First-principles data

| crystal | space group | system | theory | remark | result |
|---|---|---|---|---|---|
| Mg atom dissolved interstitially in amorphous La2Si2O7 | - | for q = +2, averaged over cells with only the lowest-energy site of each counted | DFT (r2SCAN) | this method missed its lab check; a learned potential made the glass | first-neighbour distance of the Mg atom 1.97 Å |
| cubic gallium(III) antimonide | F-43m | Mg_Ga at the Ga core of the 90° Shockley partial dislocation, Burgers vector 1/6⟨112⟩, line along ⟨110⟩, glide plane (111), core structure: glide set, with the double-period reconstruction, one defect per 17.3 Å of line | DFT (r2SCAN) | - | distance between magnesium and its closest atom in the bulk, charge -1 2.74 Å; Löwdin atomic charge on Mg in the bulk (q = -1) 1.35 e |